First-principles data

MnPd₂O₆ (P3̄1m, trigonal), V_O⁰ defect, 27-atom supercell, elemental reference states by r2SCAN+rVV10 -> defect formation energy 2.20 eV
CaCu₂GeSe₄(100) (I4̄2m, tetragonal), 15.2 Å thick film by GGA-PBEsol -> computed band gap 0.79 eV
RuCu₂Al₆ (P3̄m1, trigonal) by r²SCAN -> lattice constant a 4.040 Å, lattice constant c 10.24 Å
Li2AgBiCl6 (R3), Si substituting for Bi, 1 in 4 by r2SCAN+rVV10 -> computed widest gap near the Fermi level 1.651 eV, computed gap between filled and empty levels 0.865 eV
HfZr2NbN4 (R3m), (11-20) surface, 4.8 Å film by MACE-MPA-0 (machine-learned potential) -> surface energy 2.42 J/m2
MoN (P3m1, trigonal), Cd_Mo defect, site fraction 1/18 by SevenNet-l3i5 (machine-learned potential) -> substitution energy 1.86 eV
CsCaSbCl6 (P312) by HSE -> energy of formation -1.76 eV/atom
Ti₂InN(112̄0) (P6₃/mmc, hexagonal), 4.6 Å thick film by LDA -> density of states within about 0.2 eV of the Fermi level 0.502 states/eV per atom
ordered Ba₀.₅Sr₀.₅Ge (Pmc2₁, orthorhombic), K_Ba defect, site fraction 1/8 by HSE -> substitution energy 1.09 eV
MnNiP (P6̄2m, hexagonal), Pt_Ni defect, 16.7% Pt doping by LDA -> density of states within about 0.4 eV of the Fermi level 0.704 states/eV per atom, spin polarisation near the Fermi level -41.71 %, net spin moment of the cell 13.03 μB, largest spin moment on one atom 2.187 μB
YAg2Al2 (P4/nmm), (110) surface, 8.5 Å film by r²SCAN -> density of states within about 0.2 eV of the Fermi level 0.552 states/eV per atom
orthorhombic ZnSiN₂ (Pna2₁, orthorhombic), Bi_Zn defect, site fraction 1/8 by GAM -> net spin moment of the cell 1 μB, largest spin moment on one atom 0.325 μB